Simulation summary

According to r2SCAN+rVV10, the band of the O-H stretch of hydrogen-bonded OH bonded to Si (one mode per cell) at the reacting site before the step Hf-O-H* + Hf(NMe2)4 → Hf-O-Hf(NMe2)3* + HNMe2 (earlier: HfCl4 binds at O-H and loses Cl as HCl, then H2O replaces the grafted group's Cl with OH, releasing HCl (three times)) on alpha-cristobalite SiO₂ (101) surface carrying 4.9 × 10¹⁴ single silanols/cm² (1.6 nm² supercell) (remark: not checked against measurements) has an I_IR per cell (E ⊥ surface) of 250 km/mol.